Calculated properties

HSE06 on r²SCAN geometries predicts that an O atom (bonded to 3 In and 1 Ga; 2.99 Å from the defect) at an O vacancy holding one H (charge +1; as H on metal; the missing O was bonded to 2 In and 2 Ga; nearest metals Ga at 1.8 Å, In at 2.2 Å, Ga at 2.3 Å, In at 2.4 Å and Ga at 3.4 Å) in amorphous In-Ga mixed oxide with a molar In-to-Ga ratio of 2:1 (remark: such values missed their lab check; a learned potential made the glass; the structure isn't a minimum in HSE06; the sign means little, as η is near 1) has a NQCC C_Q for ¹⁷O of 3.31 MHz.

PBE0-D3(BJ)/SMD//B3LYP-D4 predicts that HF-mediated Si–Ge bond scission in the SiGe model cluster Si(GeH3)(OH)2-GeH3 in water (no further explicit waters, etchant at 1 mol/L, direct path with no adduct) (remark: this method missed its lab check; ωB97M-V's barriers for Ge and SiGe are far above those from measured etch rates) has a largest free energy barrier at 25 °C measured from the reactants or any preceding minimum of 153.3 kJ/mol and a log10 k (Eyring, per bond, k in s⁻¹, 25 °C, 1 M etchant) of -14.1.

optB88-vdW//rev-vdW-DF2 gives MoOCl on the Si-terminated (110) surface of Mo3Si precovered with 8.9 O/nm² (1.35 nm² cell) (remark: the same calculation in rev-vdW-DF2 missed its lab check on clean surfaces; the surface itself rearranges; the layer rearranges into a higher form than its reference, and a lower one may exist; the layer has a lower arrangement that the search missed) an adsorption energy ΔE_ads (exothermic negative) of -4.92 eV and a change in E_ads with respect to the pristine surface (positive = less strongly bound) of 0.16 eV.

HSE06 ΔSCF on r²SCAN geometries gives an In atom (with a share of the trapped electrons; neighbours O at 2.16, 2.33, 2.41 and 2.51 Å; nearest metal In at 2.86 Å; 2.0 Å from the defect) at an O vacancy holding one H (charge -1; as H on metal; the missing O was bonded to 3 In and 1 Zn; nearest metals In at 2.0 Å, In at 2.0 Å, Zn at 2.3 Å, In at 2.5 Å and In at 3.7 Å) in non-crystalline In–Ga–Zn oxide with [In]:[Ga]:[Zn] = 5:1:3 (remark: not checked against measurements; a learned potential made the glass; it may ionize in a larger cell; metals trap two of the electrons, and in HSE06 such forms are almost never as stable as charge +1; without the cell's charged background, about 0.2 eV higher per unit of positive charge) a ΔBE(In 3d) relative to the In mean in the defect-free film of -0.42 eV.

r²SCAN+rVV10 on rescaled rev-vdW-DF2 geometries gives Mo substituting for one N atom 0.8 Å below the N-terminated (10-11) surface of TaN in the ε phase (Mo relaxes off the site) (remark: the same calculation in rev-vdW-DF2 missed its lab check on pure metals) a ΔE_sub for Mo replacing N, bulk Mo and gas-phase NH3 − 3/2 H2 references of 3.01 eV.

a mean-field microkinetic model on r²SCAN+rVV10//rev-vdW-DF2 (worse than guessing on published processes) predicts that AB-type thermal ALD of Rh on Rh(111) (A = RhH(CO)4, B = 1,3-cyclohexadiene) (doses: 10 Pa for 2 s then 100 Pa for 10 s, with 5 s purges, chd: 1,3-cyclohexadiene) (remark: this model missed its lab check; the model has no sink for the precursor's carbon, so any that stays limits growth; the slab's lower magnetic state isn't used; unlimited, CVD-like growth from an endless supply of gas, with solid C favoured) has a net Rh growth per cycle at 200 °C of 570 atoms/nm² and a net Rh growth per cycle at 300 °C of 29000 atoms/nm².

r2SCAN meta-GGA predicts that Y at the Σ9 (114)[1-10] symmetric tilt grain boundary in bcc Mo (substituting on the most open Mo site, one solute atom per 0.84 nm²) (remark: this method missed its lab check) has a ΔE_seg (bulk Mo substitutional reference, negative = exothermic segregation) of -2.62 eV.

r²SCAN on HSE06 geometries gives Ca on Al's site next to Mg on Al's site in wurtzite AlN [P63mc] (charge -1, spin 1/2, about Cs symmetry, nucleus: Al with 4 N at 1.86 to 1.89 Å, 1.86 Å from the atom with the most spin, mean of 2 alike) (remark: the isotropic part lacks core polarization) a ²⁷Al isotropic hyperfine coupling constant of -28.6 MHz and a ²⁷Al anisotropic hyperfine constant b (A∥ = a + 2b) of 0.69 MHz.

r²SCAN+rVV10//rev-vdW-DF2 gives the reaction SiH3CH3* → CH3* + SiH3* on Ni/Si-terminated NiSi(111) precovered with 2.6 Si per nm² (1.16 nm² cell) (remark: the same calculation in rev-vdW-DF2 missed its lab check on clean surfaces' barriers; the clean surface was searched harder than the layer; it binds differently on the clean surface) a ΔΔE_TS (covered − clean, each vs. gas phase) of 0.25 eV.

harmonic transition-state theory on rev-vdW-DF2 predicts that Si2H6_ads + Cl_ads → SiH3SiH2_ads + HCl_ads on mixed Co/Si-terminated CoSi(100) pre-covered with 8.5 Cl per nm² (1.17 nm² cell) (remark: this method missed its lab check on clean surfaces' barriers; the surface itself rearranges; the layer rearranges into a higher form than its reference, and a lower one may exist) has a log10 kb (s⁻¹ per site, unit coverages) at 300 °C of 0.8.

optB88-vdW on rev-vdW-DF2 geometries predicts that an ordered monolayer of the carboxylic acid C5H10O2 (R-COOH → RCOO* + ½ H2, R = butyl) on clean copper (110) surface (4.46 molecules per nm², 2 per cell) (remark: not checked against measurements; noisy by about 0.05 eV) has a substrate workfunction (WF) before SAM deposition of 4.74 eV.

rev-vdW-DF2//r²SCAN+rVV10 predicts that AlMe2Cl adsorbed on fluorinated rutile SnO2(110), with 4.7 terminal F and 4.7 bridging F per nm² (coverage 0.78 per nm², reacted: its Al on 2 F, rearranged, and in the adsorbate 1 Al-C bond opened and 1 C-C bond formed) (remark: not checked against measurements; electrons probably enter the slab's conduction band, so it's sensitive to the cell and method; depends on the slab's thickness) has a reactive adsorption energy (against half a free [AlMe2Cl]2 molecule) of -3.20 eV.

TASK on r²SCAN geometries gives Mn-doped GaN (P63mc, 2.78% of Ga sites substituted, 1.2×10²¹ cm⁻³) (periodic array of neutral dopants, at the undoped r2SCAN lattice, site symmetry 3m, no spin-orbit coupling) (remark: not checked against measurements; one dopant per cell can't show mixed charge states) a number of itinerant carriers in the host bands per dopant of 0.00.

ωB97X-D3(BJ) predicts that the transition state of the gas-phase protolysis WHCp2Cl + HCl → WCp2Cl2 + H2 (singlet path) has a breaking tungsten–hydrogen bond distance of 2.48 Å, a Mayer bond order of the scissile tungsten–hydrogen bond of 0.17, a breaking hydrogen–chlorine bond distance of 2.24 Å, a Mayer bond order of the scissile hydrogen–chlorine bond of 0.03, a forming W–Cl bond length of 3.18 Å and a Mayer bond order of the forming W-Cl bond of 0.47.

r²SCAN with a full core hole predicts that an O atom (neighbours Zn at 1.93 Å (which has 4 O), In at 2.12 Å (6 O), In at 2.15 Å (6 O), Zn at 2.16 Å (5 O)) in amorphous In-Zn mixed oxide with a molar In-to-Zn ratio of 5:1 (defect-free, quenched sample 7, 1 eV broadening, energy scale calibrated to ZnO's measured peak) (remark: such values missed their lab check; a learned potential made the glass) has an O K-edge absorption onset at a cross section of 0.25 Mb of 531.81 eV, an absorption-weighted mean photon energy ⟨E⟩ at the O K edge from 528 to 548 eV of 538.51 eV, an E_peak (O K-edge XAS, peak 1 of 3) of 533.6 eV, an E_peak (O K-edge XAS, 2nd of 3 peaks) of 536.8 eV and an O K-edge XANES peak position (peak 3 of 3) of 539.5 eV.

RPBE on r²SCAN geometries predicts that Mg dissolved in Re [P63/mmc] (remark: the same calculation in r2SCAN missed its lab check on differences between solutes) has an activation energy for vacancy-mediated diffusion at equilibrium, referenced to the most stable site of 4.51 eV.